We ran r²SCAN+D3(BJ) on AgGeSeS2 (C2/m) and found that its ΔE_f is -0.25 eV/atom. When CuAgIn2S4 (I-4) is calculated with r2SCAN meta-GGA, the ΔE_f is -0.62 eV/atom. We ran DFT (PBEsol) on rubidium lead sulfide (Rb2Pb2S3) (C2/m, #12) and found that its ΔE_f is -0.76 eV/atom. We ran DFT (PBEsol) on Be2Cd2HgSe5 (R3m) and found that its ΔE_f is -0.47 eV/atom. When CuAlCl4 (I-4) is calculated with DFT-LDA, the ΔE_f is -1.35 eV/atom. When GaAl2BP4 (P3m1, #156) is calculated with DFT (PBEsol), the ΔE_f is -0.29 eV/atom. When intermetallic LaYCu4 (F-43m, #216) is calculated with DFT (PBEsol), the ΔE_f is -0.08 eV/atom. We ran HSE06 hybrid DFT on indium gallium aluminum arsenide (InGa2AlAs4) (P3m1, #156) and found that its ΔE_f is -0.45 eV/atom. We ran DFT-LDA on Na4In2PSb (Amm2, #38) (remark: doubtful: it includes the strain energy of another functional's geometry) and found that its ΔE_f is -0.16 eV/atom. When hafnium niobium carbide (Hf3NbC4) (Pmmm, #47) is calculated with PET-OMAD-S (machine-learned potential), the ΔE_f is -0.95 eV/atom. When Ga2BP3 (P3m1, #156) is calculated with DFT-LDA, the ΔE_f is -0.20 eV/atom. We ran r2SCAN meta-GGA on intermetallic RhPt4Au4 (I4/mmm, #139) and found that its ΔE_f is 0.08 eV/atom. We ran PET-MAD-S 1.6 (machine-learned potential) on rubidium silver fluoride (Rb2AgF3) (Immm, #71) and found that its ΔE_f is -2.28 eV/atom. We ran r2SCAN meta-GGA on potassium thiotellurite (Cc, #9) and found that its ΔE_f is -0.90 eV/atom. When HCdOF (Pnma, #62) is calculated with HSE06 hybrid DFT, the ΔE_f is -1.58 eV/atom. We ran DFT (PBEsol) on NaLaLi2Cl6 (R3) and found that its ΔE_f is -2.07 eV/atom.